DFT results

| Compound | Space group | Case | Theory | Net magnetic moment [μB/atom] |
|---|---|---|---|---|
| CsK2OsO4 | I-4m2, tetragonal | (100) surface plane, slab thickness = 16.0 Å | PBEsol | 0.12 |
| Co5NiGa6 | Cmmm, orthorhombic | (010) surface plane, slab thickness = 18.1 Å | PBEsol | 0.04 |